Q: What does LAK on r²SCAN geometries give for a Ga atom (bonded to 4 O and 1 H; to 6 O without the defect; 1.90 Å from the defect) at an O vacancy with one H 2.4 Å away (charge -1; as H on metal; the missing O was bonded to 4 Ga; the metals nearest to the vacant site are Ga at 1.2 Å, Ga at 1.5 Å, Ga at 3.2 Å, Ga at 3.4 Å and Ga at 3.4 Å) in amorphous form of Ga₂O₃ (remark: such values missed their lab check; a learned potential made the glass; metals trap two of the electrons; the sign means little, as η is near 1)?
A: The quadrupole coupling C_Q of ⁷¹Ga is -19.0 MHz.

Q: What does PBEsol at r²SCAN's lattice give for C on O's site next to Zn on Al's site in α-Al2O3 [R-3c] (charge +2, C1 symmetry)?
A: The mean distance from C to 2 O neighbours (for the defect's C) is 1.427 Å.

Task: estimate the r²SCAN+rVV10 result for the reaction O-AlMe(OiPr)* + NH3 → O-AlMe(NH2)* + iPrOH (co-reactant's ligand exchange; following O-H* + AlMe2(OiPr) → O-AlMe(OiPr)* + CH4; the grafted Al is bonded to one O and one OH of the surface) on α-cristobalite SiO2(101) with 4.9 single silanols per nm² (1.63 nm² cell).
Answer: highest occupied level of the slab (before the step, relative to vacuum) -6.75 eV, lowest unoccupied level of the slab (before the step, relative to vacuum) -1.47 eV and change in the cell's outward dipole (at the transition state, from the surface before the step) 0.45 e Å

Q: What does r2SCAN meta-GGA give for one impact of a neutral 50 eV Ar atom on initially bare monoclinic HfO2(-111), after adding 10.7 HF per nm² (incident along the normal, on a line that passes 1.26 Å from H 0.3 Å below the top and 1.79 Å from F 0.2 Å below the top, slab at 0 K, at the moment of the greatest force on the projectile) (remark: not checked against measurements; one trajectory, not a mean)?
A: The potential energy (relative to the slab at rest and the projectile far away) is 15.61 eV.